Simulation summary

DFT (PBEsol) gives Ge₂SbScTe₅ (No. 156) a harmonic average of the effective mass of holes over crystal directions of 0.108 mₑ.

DFT (PBE) gives WTeMo₂O₁₂ (No. 107) ((001) in-plane biaxial strain of +3%, no out-of-plane cell relaxation) (remark: doubtful) a harmonic average of the effective mass of holes over crystal directions of 1.699 mₑ.

DFT (PBEsol) gives AlSb ((111) in-plane biaxial strain of +3%, no out-of-plane cell relaxation) a harmonic average of the effective mass of holes over crystal directions of 0.148 mₑ, an energy difference ΔE with respect to the unstrained lattice of 20.07 meV atom⁻¹ and a half-trace of the in-plane stress tensor (compression negative) of 3.458 GPa. Experimentally, unstrained AlSb (F-43m) has a hole mass of 0.4 m_e.

DFT (PBE) predicts that Al₃Sc₂BN₆ (No. 8) has a harmonic average of the effective mass of holes over crystal directions of 0.767 mₑ.

r2SCAN meta-GGA predicts that monoclinic NiP₂ (remark: doubtful) has a harmonic average of the effective mass of holes over crystal directions of 0.263 mₑ.

DFT (PBEsol) gives TiHfPb₂O₆ (No. 123) a harmonic average of the effective mass of holes over crystal directions of 0.423 mₑ.

r2SCAN meta-GGA predicts that a freestanding sheet of ordered Sn₀.₅Ge₀.₅O (remark: doubtful) has a harmonic average of the effective mass of holes over crystal directions of 2.323 mₑ.

DFT (PBE) gives Zn₃STe₂ (No. 21) a harmonic average of the effective mass of holes over crystal directions of 0.232 mₑ.

DFT (PBEsol) gives B6P5N (Cm) (+4.5% shear strain between [100] and [010]) a harmonic average of the effective mass of holes over crystal directions of 0.313 mₑ, an energy difference ΔE with respect to the unstrained lattice of 12.21 meV atom⁻¹ and a shearing stress of 8.276 GPa.

DFT (PBEsol) gives ScBaGeH (No. 156) (in the BaAlGeH lattice) (remark: doubtful) a harmonic average of the effective mass of holes over crystal directions of 1.171 mₑ.

r2SCAN meta-GGA predicts that ordered MgTe₀.₂₅Se₀.₇₅ (No. 160) (biaxially strained by -1% in the (0001) plane) has a harmonic average of the effective mass of holes over crystal directions of 0.521 mₑ.

r2SCAN meta-GGA predicts that TiHfLaKO₆ (No. 216) (P = 4 GPa) (remark: doubtful) has a harmonic average of the effective mass of holes over crystal directions of 1.293 mₑ.

r2SCAN meta-GGA gives pyrochlore Y₂Ge₂O₇ (ε_[111] = +2.4%, uniaxial) a harmonic average of the effective mass of holes over crystal directions of 1.630 mₑ, an energy difference ΔE with respect to the unstrained lattice of 5.440 meV atom⁻¹ and a uniaxial stress σ (positive in tension) of 6.707 GPa.

DFT (PBEsol) predicts that ZnGeO3 (R3c) (on the lattice of ZnSnO3) (remark: doubtful: the gap is so narrow that the bands may be inverted) has a harmonic average of the effective mass of holes over crystal directions of 2.212 mₑ.

r2SCAN+rVV10 predicts that Pt2S3Se (P3m1) (on the lattice of Sn2S3Se) has a harmonic average of the effective mass of holes over crystal directions of 1.771 mₑ.

DFT-LDA gives orthorhombic HfCaO₃ (No. 62) ((100) in-plane biaxial strain of +1.5%, no out-of-plane cell relaxation) a harmonic average of the effective mass of holes over crystal directions of 0.812 mₑ, an energy difference ΔE with respect to the unstrained lattice of 6.367 meV atom⁻¹ and a half-trace of the in-plane stress tensor (compression negative) of 5.842 GPa.